We ran r²SCAN+rVV10 on Ga2AlGe3As3O18 (P321) and found that its electron DOS mass is 0.23 m_0, its hole density-of-states effective mass is 3.41 m_0, its minimum CB to CB+1 separation ΔE_min around the CBM is 2.75 eV, its smallest principal value of the conduction-band effective mass tensor is 0.22 m_0, its electron effective mass in the heaviest direction is 0.24 m_0 and its energy separation between the CBM and the opposite-spin conduction band edge is 0.00 eV.

We ran r²SCAN+rVV10, without spin-orbit coupling, at 300 K on PbBaS2 (R-3m, rhombohedral) and found that its electron DOS mass is 0.36 m_0 and its hole density-of-states effective mass is 1.30 m_0.